## conversion of HF and SiHF(GeH3)2 to SiF2(GeH3)2 and H2 in an aqueous medium, purely implicit solvation in pure water, undissociated molecules at 1 M
DLPNO-CCSD(T)/CBS//B3LYP-D4 plus ωB97M-V/SMD solvation results
remark: checked against only a few measurements; the continuum hydrates HF too weakly
Δ_rG(25 °C): -103.9 kJ mol⁻¹

## N2 on Si(100)-(2×1) bearing an OH–H pair on every dimer in the same-side (non-alternating) arrangement along the row, undissociated, 0.85 molecules/nm²
r2SCAN+rVV10 results
surface distortion energy: 0.02 eV
E(adsorbate in adsorbed geometry) − E(relaxed free adsorbate): 0.00 eV
interaction energy of adsorbate and substrate frozen in their adsorbed geometries: -0.15 eV
nonlocal dispersion component of E_ads: -0.07 eV
zero-point energy change upon adsorption (ΔZPE): 0.02 eV
highest harmonic wavenumber of the adsorbate: 2432 cm^-1

## Ge(111), with one H on each top Ge atom
r2SCAN+rVV10 results
remark: a thin slab's edges, which may be those of its other face
valence band maximum relative to vacuum: -4.54 eV
E_CBM (vs. vacuum): -3.74 eV

## decomposition of adsorbed Ta(NH)Cl5 to adsorbed Ta(NH)Cl4 and adsorbed Cl on the nitrogen-terminated (10-11) face of ε-TaN
harmonic transition-state theory on r2SCAN+rVV10//rev-vdW-DF2 results
remark: the same calculation in rev-vdW-DF2 missed its lab check on barriers
log₁₀ of the forward rate constant k_f (s⁻¹) at 200 °C: 12.0
log₁₀ of the forward rate constant k_f (s⁻¹) at 300 °C: 12.1
log₁₀ of the forward rate constant k_f (s⁻¹) at 400 °C: 12.1

## beta-Si3N4 (0001) with 6.0 OH and 6.0 NH groups per nm², reaction O-H* + Ru(acac)3 → O-Ru(acac)2* + Hacac (Ru(acac)3 = tris(acetylacetonato)ruthenium), supercell area of 1.50 nm²
r2SCAN+rVV10 results
remark: the saddle covers only part of the step; the slab has a lower form
d_TS(H–O) of the bond formed in the reaction: 1.55 Å
d_TS(Ru–O) of the bond formed in the reaction: 2.60 Å
d_TS(O–H) of the bond cleaved in the reaction: 0.99 Å
shorter of the two scissile ruthenium–oxygen bond distances at the transition state: 2.07 Å
longer of the two scissile Ru–O bond lengths in the TS geometry: 2.50 Å
lower limit of the transition-state imaginary frequency: 76 cm^-1

## glassy Ga2O3, O atom (neighbours Ga at 1.86 Å (which has 4 O), Ga at 1.89 Å (3 O), Ga at 1.90 Å (5 O); 2.91 Å from the defect) at an O vacancy holding one H (charge 0; as H on metal; the missing O was bonded to 3 Ga; nearest metals Ga at 1.7 Å, Ga at 1.8 Å, Ga at 1.9 Å, Ga at 3.3 Å and Ga at 3.3 Å)
LAK on r2SCAN geometries results
remark: a learned potential made the glass; this form is never the stable one in HSE06
N_s↑ − N_s↓ in the atom's PAW sphere: 0.006 electrons
l = 1 projected spin population in the atom's PAW augmentation sphere: 0.045 electrons

## bare m-WO3(001) surface, ordered monolayer of the sulfonic acid C4H10O3S (R-SO3H → RSO3* + H*, R = butyl, H* on a surface anion), 3.69 molecules/nm², 2 per cell
optB88-vdW on rev-vdW-DF2 geometries results
remark: not checked against measurements; protons moved, so the layer isn't quite the equation's product
per-molecule reaction energy ΔE_r (from the uncoated surface and gaseous reactant, ΔE_r < 0 favorable): -1.84 eV

## N on O's site in amorphous Ga-Zn oxide (Ga:Zn = 1:1), at an O site originally bonded to Ga at 1.80 Å, Zn at 1.85 Å, Zn at 1.96 Å
r2SCAN results
remark: a learned potential made the glass; not checked against measurements, and a related check on crystals missed; one site in one model
trap level E_t − E_v (1+/1−): 0.84 eV